Calculated properties

According to r2SCAN+D3(BJ), Cu2V2Se3S3 (Pm) has a DOS near E_F (about ±0.2 eV) of 0.544 states/eV per atom. According to DFT-HSE06, CaIn2Te4 (I422, No. 97) (-3% biaxial strain in the (001) plane) (remark: doubtful) has an effective mass of electrons of 0.25 m_e. According to r2SCAN+rVV10, TaRuFeIn (F-43m, No. 216) has a cell volume per atom of 15.0 Å^3/atom. According to B1WC, RbAlSe2O8 (P-3m1, No. 164) (at 4 GPa) has a calculated lowest direct bandgap of 4.978 eV. At the DFT (LDA) level, TiNb5C3 (R3, No. 146) shows a DOS near E_F (about ±0.2 eV) of 0.648 states/eV per atom. According to RS-DDH, NO2 (P-1, No. 2) (at 4.5 GPa) has a calculated E_gap of 5.65 eV. According to DFT-r2SCAN, Pd9NiIn2 (P4/mmm) has a calculated E_gap of 0.00 eV. According to M06-HF, ordered Mg0.5Cd0.5TlF3 (P4/mmm, No. 123) (at 12 GPa) has a calculated lowest direct bandgap of 11.62 eV.